Computed values

Crystal; Space group; Theory; net magnetization [μB/atom]
Ba2Bi2O7; Imma; r²SCAN+rVV10; 0.00
KCu₃Ge₄Si₃S₁₂; No. 218; r²SCAN+rVV10; 0.00
Cs₂Na₁₀Pt₁₃Cu₁₀; No. 12; DFT-r2SCAN; 0.00
YBiSc2(BO3)4; R-3; DFT-r2SCAN; 0.00